Calculations on monoclinic intermetallic Co2PdNi3 (C2/m) with PET-OMat-S (machine-learned potential) yield a formation energy from the elements of 0.04 eV per atom.
Calculations on a substitutional Ge impurity at the P site (Ge_{P}) (site 3 of 3) in orthorhombic InAl3P3As (Pmm2) (1/12 substitution) with hybrid DFT (HSE06) yield a calculated widest band gap in the vicinity of the Fermi level of 1.560 eV and a calculated energy gap between occupied and unoccupied states of 0.000 eV.
Calculations on the (100) surface of CuBiS2 (Fdd2) (9.5 Å film) with HISS yield an EA of 3.49 eV.
With DFT (r2SCAN), we obtain for a substitutional As impurity at the O site (As_{O}) in rhombohedral BFO (1/18 substitution) a total magnetization of the cell of 0.998 Bohr magnetons and a maximum spin magnetic moment on a single atom of 3.945 Bohr magnetons.
Calculations on the (010) surface of HfZr2N (Immm) (10.9 Å film) with hybrid DFT (HSE06) yield an average DOS within approximately ±0.2 eV of the Fermi level of 0.519 states/eV per atom.
Calculations on La2LuNbO7 (Ama2) with DFT-PBEsol (remark: doubtful: the cell and its end members may not have kept one structure) yield a La3NbO7–Lu3NbO7 mixing energy (Cmcm endmembers as reference) of -18.76 meV/atom.
Calculations on the (100) surface of Au4In (I4/m) (9.9 Å film) with TM yield an E_vac − EF of 4.64 eV.
With HSEsol, we obtain for the hexagonal yttrium palladium aluminum silicide Y3PdAl3Si2 (10-10) surface (P-62m) (11.8 Å thin film) an average DOS within approximately ±0.2 eV of the Fermi level of 0.191 states/eV per atom.
With PET-MAD-S 1.6+D3(BJ) (machine-learned potential), we obtain for Cd3HgS2Te2 (P3m1) (remark: without LO-TO splitting) an ω_max(Γ) of 273 cm⁻¹.
Calculations on a substitutional Mn impurity at the Fe site (Mn_{Fe}) in tetragonal iron aluminum silicide FeAl3Si2 (I4cm) (1/4 substitution) with SevenNet-0 (machine-learned potential) yield a substitution energy of 0.35 eV.
Calculations on a substitutional Ge impurity at the Ta site (Ge_{Ta}) in 2H-tantalum diselenide (1/8 substitution) with r2SCAN+D3(BJ) yield a substitution energy of 3.72 eV.
Calculations on rhombohedral Ge4Te3Se (R-3m) with rVV10 yield a C44 of 12.54 GPa, a highest Gamma-point phonon wavenumber of the calculated cell of 205.0 cm⁻¹, a GeTe–GeSe mixing energy (R-3m endmembers as reference) of 6.052 meV/atom and a Poisson's ratio (Voigt–Reuss–Hill average) of 0.240.